DFT results

Task: estimate the r2SCAN+rVV10 result for BeK2Se4Sn (I-42m).
Answer: elastic shear modulus 19 GPa and E 46 GPa

Q: What does DFT (r2SCAN) give for Rh3Au2Al4 (I4/mmm)?
A: The elastic shear modulus is 61 GPa and the E is 165 GPa.

Task: estimate the DFT (r2SCAN) result for CaLu4NaO8Rb (Cmc2_1).
Answer: elastic shear modulus 63 GPa and E 158 GPa

Task: estimate the DFT (r2SCAN) result for Cd3SiO5 (P42/mcm).
Answer: elastic shear modulus 35 GPa and E 98 GPa

Q: What does r2SCAN+rVV10 give for BiClO2Sr (Cmcm)?
A: The elastic shear modulus is 23 GPa and the E is 59 GPa.

Q: What does DFT (r2SCAN) give for Nb3W2Si3C (P63/mcm)?
A: The elastic shear modulus is 123 GPa and the E is 316 GPa.

Task: estimate the DFT (r2SCAN) result for La4Ni3Pt (Pmm2).
Answer: elastic shear modulus 15 GPa and E 41 GPa

Q: What does DFT (r2SCAN) give for FeMnSi2 (P2_1)?
A: The elastic shear modulus is 118 GPa and the E is 294 GPa.

Q: What does DFT (r2SCAN) give for Zr4Fe6RuAl (P-3m1)?
A: The elastic shear modulus is 73 GPa and the E is 187 GPa.

Task: estimate the DFT (r2SCAN) result for Al32AsP31 (Pm).
Answer: elastic shear modulus 49 GPa and E 123 GPa

Q: What does DFT (r2SCAN) give for InZr (P4/mmm)?
A: The elastic shear modulus is 55 GPa and the E is 140 GPa.

Q: What does r2SCAN+rVV10 give for BC2N (Cm)?
A: The elastic shear modulus is 109 GPa and the E is 265 GPa.
Experiment gives BC2N (cubic (c-BC2N)) a shear modulus of 238 GPa (polycrystal, nanostructure, nanocrystalline, Brillouin scattering).